Calculated properties

r²SCAN ΔSCF on r²SCAN+rVV10 geometries predicts that a surface Hf atom (bonded to 6 O, and to O of the adsorbate; 1.0 Å below the adsorbate-free surface's top heavy atom) beside the adsorbed product of the step O-Hf(NMe2)3* + H2O → O-Hf(NMe2)2(OH)* + HNMe2 (earlier: Hf(NMe2)4 binds at O-H and loses NMe2 as HNMe2) on (001)-oriented monoclinic HfO2 after surface hydroxylation (7.6 × 10¹⁴ OH/cm² in bridging sites) (0.95 nm⁻² coverage) (remark: its lab check passed, but had no case like this; the product may have lower forms; less sure for a transition metal in a compound) has a core-level Hf 4f7/2 binding-energy shift (relative to the substrate's own line) of -0.07 eV, an initial-state part of the Hf 4f7/2 shift (relative to the substrate's own line) of -0.23 eV and a final-state (screening) part of the Hf 4f7/2 shift (relative to the substrate's own line) of 0.16 eV.